Calculated properties

Hg2ReF6 (space group Cmmm) | r²SCAN+rVV10 | ΔE_f: -1.90 eV per atom
Sr3Au2Al7 (space group R-3m) | r²SCAN | ΔE_f: -0.44 eV per atom
Ca(AsF6)F (space group P-1) | r²SCAN | ΔE_f: -2.96 eV per atom
AuS2O6F2 (space group P-1) | r²SCAN+rVV10 | ΔE_f: -1.24 eV per atom
Pd2PtAu (space group P4/mmm) | r²SCAN | ΔE_f: -0.05 eV per atom
K6Fe3Br14 (space group P1) | r²SCAN+U+rVV10 | ΔE_f: -1.38 eV per atom
Cs3KMg2Cl8 (space group P-3m1) | r²SCAN+rVV10 | ΔE_f: -2.28 eV per atom
MnFeF5 (space group C2/c) | r²SCAN+U | ΔE_f: -2.76 eV per atom
Ba3Ni2Sb4 (space group C2/m) | r²SCAN+rVV10 | ΔE_f: -0.77 eV per atom
CsSnSbI6 (space group P312) | r²SCAN+rVV10 | ΔE_f: -0.70 eV per atom
ZnSc3N2 (space group P63/mmc) | r²SCAN | ΔE_f: -1.49 eV per atom
Rb2AuPuO6 (space group I4/mmm) | r²SCAN | ΔE_f: -1.78 eV per atom